r2SCAN+rVV10 gives clean alpha-phase Al₂O₃(0001) substrate after NH adsorption (coverage 0.73 per nm², intact) a shortest N-Al bond length between adsorbate and surface of 1.86 Å, a shortest N-O bond length between adsorbate and surface of 1.57 Å, a length of the shortest N-H···O H-bond, measured from the adsorbate H atom to the acceptor of 2.29 Å and a largest adsorption-induced change in N-H bond length of -0.017 Å.

r2SCAN+rVV10 gives pyridine adsorbed on bare NiAl(110) (coverage 1.08 per nm², intact) a shortest N-Al bond length between adsorbate and surface of 2.08 Å.

rev-vdW-DF2 gives Me-amd adsorbed on Al-terminated θ-CuAl2(001) precovered with 8.2 N per nm² (1.46 nm² cell, Me-amd: N,N'-dimethylacetamidinate) (remark: the surface itself rearranges; the search may have missed a lower arrangement of the layer; may include a further rebuilding of the surface) a minimum adsorbate–surface N–Al distance of 1.92 Å, a longest C-N bond length in the adsorbate of 1.47 Å and a d_C–C of the adsorbed species of 1.51 Å.